DFT results

Within r²SCAN, monoclinic Ba2RuF8 (space group C2/m) is found to have an EFG tensor eigenvalue V_zz for Ba of 12.2 ×10²¹ V/m², an EFG asymmetry (Ba) of 0.28, a size of the Ba NMR quadrupolar coupling C_Q of 69.6 MHz, a highest ν_NQR(Ba) of 35.3 MHz, an EFG tensor eigenvalue V_zz for Ru of 16.4 ×10²¹ V/m² and an EFG asymmetry (Ru) of 0.03.
Within r²SCAN, cubic VOs (space group Pm-3m) is found to have a formation energy of -0.3 eV atom⁻¹.
rhombohedral RaSr4Cl10 (space group R-3m) was studied in r2SCAN+rVV10, where its per-atom electron population of the occupied Cl(3p) states equals 5.8 and its band center ε_3p − E_VBM of occupied Cl states equals -1.25 eV.
Within r²SCAN, ScZr3C4 (space group P2/c) is found to have an optical absorption per unit volume of a small spherical particle in water between 400 and 700 nm of 23 μm²/μm³ and an optical absorption per unit volume of a small spherical particle in water between 700 and 1350 nm of 7.8 μm²/μm³.